Simulation summary

lanthanum nickel palladium oxide La2NiPdO6 [P21/c] by r²SCAN+U -> formation energy per atom -2.4 eV atom⁻¹
Na2MgGeO4 [Pc] by r²SCAN -> formation energy per atom -2.2 eV atom⁻¹
UCuPO [P4/nmm] by r²SCAN -> formation energy per atom -1.9 eV atom⁻¹
thorium selenide ThSe3 [P21/m] by r²SCAN+rVV10 -> formation energy per atom -1.6 eV atom⁻¹
Cu2ZnSiTe2S2 [C2] by r²SCAN -> formation energy per atom -0.4 eV atom⁻¹
barium neptunium fluoride Ba3NpF10 [Cmcm] by r²SCAN -> formation energy per atom -4.2 eV atom⁻¹
orthorhombic Ti3Sn by r²SCAN -> formation energy per atom -0.3 eV atom⁻¹
scandium phosphide Sc3P2 [Pnma] by r²SCAN -> formation energy per atom -1.4 eV atom⁻¹
PdAsSe [P213] by r²SCAN -> formation energy per atom -0.4 eV atom⁻¹
GaOF [P41212] by r²SCAN -> formation energy per atom -2.4 eV atom⁻¹
NaGaO2 [Pna21] by r²SCAN -> formation energy per atom -2.1 eV atom⁻¹
cobalt fluoride CoF2 [Pa-3] by r²SCAN+U -> formation energy per atom -2.3 eV atom⁻¹ [expt.: CoF2 (tetragonal, P42/mnm): formation enthalpy = -666 kJ/mol]
Ca-Pd-In compound CaPd3In2 [P63/mmc] by r²SCAN -> formation energy per atom -0.7 eV atom⁻¹
AsSe2 [C2] by r²SCAN+rVV10 -> formation energy per atom -0.1 eV atom⁻¹
AgSbF7 [Pnma] by r²SCAN -> formation energy per atom -2.1 eV atom⁻¹
Sr-Zn compound Sr2Zn17 [R-3m] by r²SCAN -> formation energy per atom -0.2 eV atom⁻¹